Computed values

Q: What does PBEsol on HSE06 geometries give for N at a substitutional site (N(C)) in cubic diamond (carbon) (charge 0, spin 1/2, about C3v symmetry, nucleus: C with 4 C at 1.54 to 1.55 Å, 2.52 Å from the atom with the most spin, mean of 6 alike)?
A: The carbon-13 contact hyperfine coupling is 8.30 MHz, the axial component b of the carbon-13 hyperfine tensor (A∥ = a + 2b) is 1.02 MHz and the integrated spin magnetization in the atom's Voronoi volume is 0.009 electrons.

Task: estimate the PBEsol on HSE06 geometries result for the W interstitial (W(i)) in 4H-silicon carbide (4H polytype, charge +1, spin 1/2, about C3v symmetry, nucleus: C with 4 Si at 1.88 to 2.00 Å and 1 W at 2.31 Å, 2.31 Å from the atom with the most spin, mean of 3 alike).
Answer: carbon-13 contact hyperfine coupling -3.50 MHz, axial component b of the carbon-13 hyperfine tensor (A∥ = a + 2b) 0.37 MHz and integrated spin magnetization in the atom's Voronoi volume 0.011 electrons

Q: What does r²SCAN on HSE06 geometries give for a N–C defect pair (N(i)–C(i)) in diamond cubic silicon (charge 0, spin 1/2, about Cs symmetry, nucleus: C with 3 Si at 1.79 to 1.84 Å, part of the defect and with the most spin) (remark: in a test radical the isotropic part was over 25% off the all-electron value)?
A: The carbon-13 contact hyperfine coupling is 94.1 MHz and the axial component b of the carbon-13 hyperfine tensor (A∥ = a + 2b) is 49.4 MHz.

Task: estimate the DD-PBE0 on HSE06 geometries result for C on O's site next to C on Si's site in alpha-quartz SiO2 in P3221 (charge +1, spin 1/2, about C1 symmetry, nucleus: C with 1 O at 1.33 Å, 1 C at 1.45 Å and 1 Si at 1.93 Å, part of the defect and with the most spin).
Answer: carbon-13 contact hyperfine coupling 97.5 MHz, axial component b of the carbon-13 hyperfine tensor (A∥ = a + 2b) 61.9 MHz and integrated spin magnetization in the atom's Voronoi volume 0.617 electrons